First-principles data

| formula | system | theory | remark | core-level C 1s binding-energy shift (relative to C bonded to 2 C and Si in gaseous SiPh(OMe)3) [eV] | initial-state part of the C 1s shift (relative to C bonded to 2 C and Si in gaseous SiPh(OMe)3) [eV] | final-state (screening) part of the C 1s shift (relative to C bonded to 2 C and Si in gaseous SiPh(OMe)3) [eV] |
|---|---|---|---|---|---|---|
| amorphous SiO2 bearing 4.1 OH groups per square nanometer | C atom (in a molecule with no bond to the surface; bonded to 2 C and Si) of intact adsorbed SiPh(OMe)3, coverage 0.69 per nm² | r²SCAN ΔSCF on r²SCAN+rVV10 geometries | not checked against measurements; one small patch, and a learned potential made the glass; the surface is metastable, as it has a lower form | -0.18 | 0.53 | -0.71 |